We ran rVV10 on MnCoNi2B2 (Fmm2) and found that its V/N is 9.0 Å3/atom.
We ran GFN1-xTB (tight binding) on Ga6P5As (P3m1) ((0001) biaxial strain, ε = +2%) and found that its V/N is 23.4 Å3/atom.
We ran PET-OMAD-S (machine-learned potential) on IrSi2 (Fm-3m) and found that its V/N is 15.2 Å3/atom.
When NaYSi2O6 (P4/mmm) is calculated with GGA-PBEsol, the V/N is 9.0 Å3/atom.